Calculated properties

Q: What does r2SCAN+rVV10 give for orthorhombic Bi8InSr4 [Pmm2, No. 25]?
A: The formation enthalpy is -0.6 eV atom⁻¹.

Task: estimate the DFT (r2SCAN) result for orthorhombic PaTeClO6 [Imma, No. 74].
Answer: formation enthalpy -1.9 eV atom⁻¹

Q: What does DFT (r2SCAN) give for orthorhombic PuPdSrSe3 [Cmcm, No. 63]?
A: The formation enthalpy is -1.6 eV atom⁻¹.

Q: What does DFT (r2SCAN) give for orthorhombic CuNa3H4 [Pmn2_1, No. 31]?
A: The formation enthalpy is -0.2 eV atom⁻¹.

Q: What does DFT (r2SCAN) give for tetragonal CuFeHfSc [P4mm, No. 99]?
A: The formation enthalpy is -0.1 eV atom⁻¹.

Task: estimate the DFT (r2SCAN) result for rhombohedral Sn2CuNi4Y [R-3m, No. 166].
Answer: formation enthalpy -0.2 eV atom⁻¹

Task: estimate the r2SCAN+rVV10 result for triclinic C24H26CuO4 [P-1, No. 2].
Answer: formation enthalpy -0.2 eV atom⁻¹

Q: What does DFT (r2SCAN) give for trigonal PdCaTeO6 [P-31c, No. 163]?
A: The formation enthalpy is -1.5 eV atom⁻¹.

Task: estimate the DFT (r2SCAN) result for orthorhombic GaPtCe [Pnma, No. 62].
Answer: formation enthalpy -1.1 eV atom⁻¹

Q: What does r2SCAN+rVV10 give for monoclinic La5SrSe6 [C2/m, No. 12]?
A: The formation enthalpy is -2.3 eV atom⁻¹.

Q: What does r2SCAN+rVV10 give for orthorhombic AgBaP [Cmcm, No. 63]?
A: The formation enthalpy is -0.8 eV atom⁻¹.

Q: What does DFT (r2SCAN) give for monoclinic TiNa2S3 [C2/m, No. 12]?
A: The formation enthalpy is -1.5 eV atom⁻¹.

Q: What does r2SCAN+rVV10 give for rhombohedral NpBi3Tl3S8 [R-3m, No. 166]?
A: The formation enthalpy is -0.8 eV atom⁻¹.

Q: What does r2SCAN+rVV10 give for trigonal Al2GaKI8 [P-3, No. 147]?
A: The formation enthalpy is -0.8 eV atom⁻¹.

Task: estimate the DFT (r2SCAN) result for orthorhombic Al3CuIr2ZrHf2 [Amm2, No. 38].
Answer: formation enthalpy -0.8 eV atom⁻¹

Q: What does r2SCAN+rVV10 give for monoclinic Th6Sb3AsP2 [C2/m, No. 12]?
A: The formation enthalpy is -1.4 eV atom⁻¹.